NaHg2GaSe3S (Cm) by PBEsol -> effective mass of electrons 0.06 m₀
C2H4N2S2 (P21/c), at 1 gigapascals by LDA -> effective mass of electrons 1.36 m₀
brookite (titania), under biaxial strain of +1.5% in the (001) plane, other dimensions fixed by GFN1-xTB (tight binding) (remark: doubtful) -> effective mass of electrons 2.95 m₀; vs observed: unstrained TiO2 (anatase, I41/amd): electron mass = 1 m_e (approximate)
cinnabar-type mercuric selenide by optB88-vdW -> effective mass of electrons 0.58 m₀; vs observed: HgSe (F-43m): electron mass = 0.03 m_e (density-of-states)
Br1 Co2 K5 S4 (I4mm) by PBEsol (remark: doubtful) -> effective mass of electrons 2.05 m₀
KCrTeO6 (P312), at 5 GPa by r2SCAN -> effective mass of electrons 3.77 m₀
InAlO3 (R3c) by LDA -> effective mass of electrons 0.29 m₀
Ca2BiInS5 (Cmc21) by r2SCAN -> effective mass of electrons 0.31 m₀
C6H12N3OP (R3m) by HSE06+D3 -> effective mass of electrons 1.03 m₀
Ag2 Se1 Si1 Sr1 Te3 (P1) by TASK -> effective mass of electrons 0.40 m₀
Ge1 N2 Na2 (C2/m) by MGGAC -> effective mass of electrons 0.34 m₀
C26H18Se2 (P-1) by rVV10 (remark: doubtful: the cell isn't fully relaxed) -> effective mass of electrons 8.22 m₀